Computed values

Within DFT-r2SCAN, La3Cu2 [R-3] (remark: the magnetic order is undecided) is found to have a magnetic moment per atom of 0.1 μB per atom. Within DFT-r2SCAN, Sr24Hf3TcO32 [Pm-3m] (remark: the magnetic order is undecided) is found to have a magnetic moment per atom of 0.1 μB per atom. Within HSE06+D3, LiGe3AsTe5 [R3m] is found to have a magnetic moment per atom of 0.0 μB per atom. Within DFT-r2SCAN, Sc8CoNi2 [C2/m] (remark: the magnetic order is undecided) is found to have a magnetic moment per atom of 0.0 μB per atom. Zr4CN3 [C2/m] was studied in DFT-r2SCAN, where its magnetic moment per atom equals 0.0 μB per atom. CuAlP2S6 [P21/c] was studied in DFT-r2SCAN, where its magnetic moment per atom equals 0.0 μB per atom. Within HSEsol, Pb11ZnSn4Te16 [Cm] is found to have a magnetic moment per atom of 0.0 μB per atom. Within DFT-r2SCAN, SmTiNi [P4/nmm] (remark: 4f moments left out) is found to have a magnetic moment per atom of 0.0 μB per atom. LiPd4Au4 [I4/mmm] was studied in DFT-r2SCAN, where its magnetic moment per atom equals 0.0 μB per atom. Within r²SCAN+rVV10, Cs6SI4 [R-3c] is found to have a magnetic moment per atom of 0.0 μB per atom. Within r²SCAN+rVV10, CaLaZn4 [Imm2] is found to have a magnetic moment per atom of 0.0 μB per atom. lanthanum tungsten nitride [C2/c] was studied in DFT-r2SCAN, where its magnetic moment per atom equals 0.0 μB per atom. Within DFT-r2SCAN, La3GaSi3 [Imm2] (remark: the magnetic order is undecided) is found to have a magnetic moment per atom of 0.1 μB per atom. Mg4MnPd15 [P4/mmm] was studied in DFT-r2SCAN (remark: the magnetic order is undecided), where its magnetic moment per atom equals 0.0 μB per atom. Within DFT-r2SCAN, GdHg2 [P6/mmm] is found to have a magnetic moment per atom of 2.5 μB per atom. CeCr2Al20 [Fd-3m] was studied in DFT-r2SCAN, where its magnetic moment per atom equals 0.1 μB per atom.